First-principles data

When a Ga atom (neighbours O at 1.82, 1.85, 1.86 and 1.86 Å; nearest metal Ga at 2.94 Å; 3.04 Å from the defect) at interstitial H (charge +1; as a hydroxyl; nearest metals Zn at 2.4 Å, Zn at 2.5 Å, Ga at 2.6 Å, Zn at 2.7 Å and Ga at 3.0 Å) in Ga-Zn-O in the amorphous phase (Ga:Zn at. ratio 2:1) is calculated with HSE06 on r²SCAN geometries (remark: such values missed their lab check; a learned potential made the glass; includes a lasting rearrangement of the glass; the sign means little, as η is near 1), the quadrupole coupling C_Q of ⁷¹Ga is -12.7 MHz and the field-gradient asymmetry η is 0.95. When a Ga atom (bonded to 4 O; 2.32 Å from the defect) at an O vacancy with two H 2.7 and 4.2 Å away (charge +2; as one H on metal and a hydroxyl; the missing O was bonded to 3 Ga; the metals nearest to the vacant site are Ga at 2.0 Å, Ga at 2.1 Å, Ga at 2.4 Å, Ga at 2.8 Å and Ga at 3.4 Å) in Ga-Zn-O in the amorphous phase (Ga:Zn at. ratio 5:1) is calculated with LAK on r²SCAN geometries (remark: such values missed their lab check; a learned potential made the glass), the quadrupole coupling C_Q of ⁷¹Ga is -14.7 MHz. We ran r²SCAN with semicore states on a Ga atom (bonded to 5 O at 1.82 to 2.13 Å) in In-Ga-O in the amorphous phase (In:Ga at. ratio 1:5) (undefected host, quenched structure no. 5) (remark: such values missed their lab check; a learned potential made the glass) and found that its quadrupole coupling C_Q of ⁷¹Ga is -22.2 MHz. We ran HSE06 on r²SCAN geometries on a Ga atom (bonded to 4 O; 2.39 Å from the defect) at interstitial H (charge +1; as a hydroxyl; nearest metals Ga at 2.3 Å, Ga at 2.4 Å, Zn at 2.5 Å, Zn at 2.6 Å and Ga at 3.1 Å) in amorphous In-Ga-Zn oxide (In:Ga:Zn = 1:4:1) (remark: such values missed their lab check; a learned potential made the glass) and found that its quadrupole coupling C_Q of ⁷¹Ga is -7.8 MHz. When a Ga atom (bonded to 4 O; 3.64 Å from the defect) at interstitial H (charge -1; as H on metal; nearest metals Ga at 1.6 Å, Ga at 1.8 Å, Ga at 2.8 Å, Ga at 2.8 Å and Ga at 3.0 Å) in amorphous Ga2O3 is calculated with LAK on r²SCAN geometries (remark: such values missed their lab check; a learned potential made the glass; usually not the lowest form at this charge; includes a lasting rearrangement of the glass), the quadrupole coupling C_Q of ⁷¹Ga is 19.4 MHz.